DFT results

r2SCAN on r2SCAN+rVV10 geometries predicts that a surface N atom (bonded to 2 Si, and to Al of the adsorbate; level with the adsorbate-free surface's top heavy atom; one of 2 alike) beside reacted AlCl3 (split into AlCl (on N) and 2 × Cl (on Si)) on bare β-Si3N4(10-10) (coverage 0.76 per nm²) (remark: other products may be lower) has a ground-state partial charge on N from Bader analysis of -2.29 e and a q_Bader(N) with the core hole (hole charge included) of -1.70 e.